Calculated properties

Sc₂YN₃ (scandium yttrium nitride) (I4/mmm), lattice fixed to that of Sc₂InN₃
functional: DFT (PBEsol)
average nearest-neighbor distance: 2.193 Å
average nearest-neighbor distance at the 6-coordinate Y site: 2.293 Å

PbGe3 (P63mc), on the lattice of SnGe3
functional: DFT (PBE)
average nearest-neighbor distance: 2.519 Å
average nearest-neighbor distance at the 4-coordinate Pb site: 2.678 Å

KIn₂CSb (P4mm), (001) biaxial strain, ε_∥ = +3%, ε_⊥ = 0
functional: DFT (r2SCAN)
average nearest-neighbor distance: 2.644 Å
shortest In–neighbor distance in the first coordination shell: 2.396 Å
distance from In to its farthest first-shell neighbor: 2.396 Å

GaAl2NP2 (P3m1), on the lattice of GaAl2NAs2
functional: DFT (PBE)
average nearest-neighbor distance: 2.231 Å
average nearest-neighbor distance at the 4-coordinate P site: 2.385 Å

Ga2PAs (Cm), on the lattice of In2PAs
functional: DFT (PBE)
average nearest-neighbor distance: 2.597 Å
average nearest-neighbor distance at the 4-coordinate Ga site: 2.630 Å

zinc blende indium antimonide (F-43m), uniaxially strained by +2% along [110], zero transverse strain
functional: DFT (PBE)
average nearest-neighbor distance: 2.885 Å
shortest Sb–neighbor distance in the first coordination shell: 2.885 Å
distance from Sb to its farthest first-shell neighbor: 2.900 Å

Sn₆SSe₅ (Amm2), (001) biaxial strain, ε_∥ = -3%, ε_⊥ = 0
functional: rev-vdW-DF2
average nearest-neighbor distance: 2.742 Å
shortest Sn–neighbor distance in the first coordination shell: 2.631 Å
distance from Sn to its farthest first-shell neighbor: 2.962 Å

Nb₂Mo₂O₁₁ (niobium molybdenum oxide) (R-3m), lattice fixed to that of V₂Mo₂O₁₁
functional: PBE+D3(BJ)
average nearest-neighbor distance: 1.793 Å
average nearest-neighbor distance at the 6-coordinate Nb site: 1.947 Å